crystal, space group, system, theory, remark, electron work function [eV]
CuCoS2, -, "(11-20) film, about 12 Å thick (on the ordered crystal's own axes), with Cd for the outermost Co", PBEsol, -, 4.91
Ni4CaSi6(001) surface, I-42m, film thickness 4.2 Å, HSE06, -, 4.84
GaAgMgCa(110) surface, F-43m, film thickness 4.9 Å, LDA, -, 3.21
Ta4In, C2/m, "(100) surface, 6.8 Å film", HSE06, "doubtful: the cells may differ in a second way, such as a distortion that only some of them made, so their differences needn't come from the stated change", 3.63
OsTe2 (osmium ditelluride), Pnnm, "(100)-oriented surface, film thickness 5.3 Å", r2SCAN, -, 4.76
ZnHfMg(100) surface, P4/nmm, film thickness 4.8 Å, rev-vdW-DF2, -, 3.65
MnSnAgTe3(001) surface, P21/m, film thickness 9.3 Å, HSE06, doubtful, 5.02
Fe3Al2Si, P63/mmc, "(10-10) surface, 12.4 Å film", r2SCAN, -, 4.58
Sr6MgAg, I4/mmm, "(100) surface, 8.6 Å film", PBEsol, -, 2.69
Sn2CuAs3(010) surface, Cc, film thickness 6.2 Å, r2SCAN+D3(BJ), doubtful, 4.82
PtBa2(11-20) surface, R-3m, film thickness 6.8 Å, TM, -, 2.39
Ti6CN3(001) surface, P21/m, film thickness 8.3 Å, r2SCAN, -, 3.55
In2Te, -, "(100) film, about 9 Å thick, with Ag for the outermost In", PBEsol, -, 4.76
AuY(100) surface, Cmcm, film thickness 7.4 Å, r2SCAN+SOC, -, 3.29
PtK2RbO4(100) surface, I-4m2, film thickness 6.3 Å, WC, -, 3.73
Pt12W(001) surface, Im-3, film thickness 11.1 Å, BLYP, -, 5.12
ZnAuPdMg(110) surface, F-43m, film thickness 11.1 Å, r2SCAN, -, 4.35
W3Ti(0001) surface, R-3m, film thickness 4.6 Å, PBEsol, -, 3.73
V2Al3, -, "(100) film, about 9 Å thick ({310} on the underlying cubic axes), with Ga for the outermost Al", PBEsol, -, 3.97
CuCoRhIr(11-20) surface, P3m1, film thickness 7.9 Å, PBEsol, -, 4.62
MoHfN2(100) surface, Pnma, film thickness 8.1 Å, BLYP, doubtful: the cell's symmetry or starting geometry may have kept it from a lower structure, 3.74
PtTa8(001) surface, Fmmm, film thickness 20.5 Å, HSE06, -, 4.84
Sn2SiGe2, C2/m, "(100) surface, 9.4 Å film", r2SCAN, -, 4.26
Co2MgB2(100) surface, I4/mmm, film thickness 5.1 Å, AM05, -, 4.18
Cu7Pt5(010) surface, C2/m, film thickness 4.0 Å, PBEsol, -, 4.90
AuMoV2(110) surface, P4/mmm, film thickness 6.6 Å, r2SCAN, -, 4.64
TaPt2Si3, Pmc21, "(110) surface, 10.0 Å film", HSE06, -, 4.86
CdBa2(110) surface, I4/mmm, film thickness 11.9 Å, PBEsol+SOC, -, 2.53
CuAgLa2(010) surface, Pmn21, film thickness 15.0 Å, HSE06, -, 2.44
RuAs3(001) surface, P-1, film thickness 11.6 Å, HSE06, doubtful, 4.82
Al3Cu3Ni2(10-10) surface, P-62m, film thickness 11.2 Å, HSEsol, -, 4.61
YPd2Sn, P63/mmc, "(10-10) surface, 7.8 Å film", PBEsol, -, 3.69